DFT results

Q: What does WC give for CaNiCuSi (calcium nickel copper silicide) in P6₃mc (remark: doubtful: it includes the strain energy of another functional's geometry)?
A: The formation energy is -0.46 eV per atom.

Q: What does GAM give for V₄N₃ (vanadium nitride) in I4/mmm?
A: The density of states within about 0.2 eV of the Fermi level is 0.669 states/eV per atom.

Q: What does DFT (LDA) give for the Au-Pt compound Au₇Pt in Fm-3m?
A: The density of states within about 0.2 eV of the Fermi level is 0.323 states/eV per atom.

Task: estimate the hybrid DFT (HSE06) result for the Pd-Sn compound Pd₇Sn in Fm-3m.
Answer: calculated band gap 0.00 eV